PBE run on CeB6 in Pm-3m finished: lattice constant a = 4.117 Å, density = 4.877 g/cm³, mean distance to the nearest neighbour = 1.834 Å, shortest distance from Ce to its first shell of neighbours = 3.024 Å, longest distance from Ce to its first shell of neighbours = 3.024 Å [measured: a = 4.141 Å (cubic hexaboride), density 4.69 g/cm³ (cubic, 298 K)]
PBEsol run on Si8C3Ge5 in Cm finished: lattice constant a = 23.85 Å, lattice constant b = 3.515 Å, lattice constant c = 6.431 Å, density = 3.861 g/cm³, mean distance to the nearest neighbour = 2.116 Å, β of the conventional cell = 95.37 °